Simulation summary

| formula | case | method | remark | quadrupole coupling C_Q of ¹⁷O [MHz] | field-gradient asymmetry η |
|---|---|---|---|---|---|
| amorphous InGaZnO4 | O atom (bonded to 1 In, 2 Ga and 1 Zn; 3.45 Å from the defect) at interstitial H (charge +1; as a hydroxyl; nearest metals Zn at 2.2 Å, Zn at 2.4 Å, Zn at 2.7 Å, In at 2.7 Å and In at 2.9 Å) | r2SCAN | such values missed their lab check; a learned potential made the glass | -2.80 | 0.23 |